Simulation summary

Within HSE06 with spin-orbit coupling, Cu2MgTe4Ti [P-42m, No. 111] is found to have an excess of the least direct gap over the band gap by HSE06 with spin-orbit coupling of 0.23 eV and a narrowing of HSE06's band gap by spin-orbit coupling of 0.04 eV.
Within HSE06, YScO3 [Pnma] is found to have a calculated band gap of 6.37 eV. Experimentally, YScO3 (phase not stated) has a band gap of 5.8 eV (film, co-sputtered on Ge).
Within r²SCAN, N2Ti4Zn [Cmcm, No. 63] is found to have an elongation of the equilibrium shape of 1.08, a flatness of the equilibrium shape of 1.07, a share of the equilibrium shape on its main form of face of 48 %, a mean surface energy of the equilibrium shape of 2.12 J/m², a formation energy of a 5 nm particle of -1.068 eV per atom and a sphericity of the equilibrium shape of 0.91.
Pb5Ir3O14 [R-3m] was studied in r²SCAN, where its energy of formation equals -1.06 eV per atom.
The (101) surface of SnSe2 [I-42d] was studied in r²SCAN, where its adsorption energy of H by r2SCAN equals -0.49 eV.
Ag2HgGeTe3Se [Cm] was studied in r2SCAN+rVV10, where its bulk modulus equals 38 GPa.
Within r2SCAN+rVV10, NaSbSe4Zn [I-4, No. 82] is found to have a net moment of 0.00 μB per atom.
Within r2SCAN+rVV10, MnSiSr [P4/nmm, No. 129] is found to have a volume of 25.5 Å³ per atom.
Within r2SCAN+rVV10, harmonic, AsBa4LaS16Sr12 [I4/m, No. 87] is found to have a lowest optical phonon at Γ (negative if imaginary) by r2SCAN of 51 cm⁻¹, a highest phonon at Γ without the LO shift by r2SCAN of 263 cm⁻¹, a lowest phonon among the waves that double the cell (negative if imaginary) by r2SCAN of 31 cm⁻¹, a most imaginary phonon (negative, or 0 if there is none) by r2SCAN of 0 cm⁻¹, a top of the phonon spectrum by r2SCAN of 282 cm⁻¹ and a mean phonon frequency by r2SCAN of 152 cm⁻¹.
a (001)-oriented Cu6KO8 surface [P4_2/nmc, No. 137] (slab: large) was studied in r²SCAN, where its adsorption energy of F by r2SCAN equals 0.45 eV.
CuLi2P2Y [P3m1, No. 156] was studied in HSE06, where its calculated least direct gap equals 1.63 eV and its calculated band gap with spin-orbit coupling equals 0.46 eV.
Within r²SCAN, a (0001)-oriented Hf8In4N5 surface [P-3m1, No. 164] is found to have an adsorption energy of whole H2O in r2SCAN of -0.33 eV.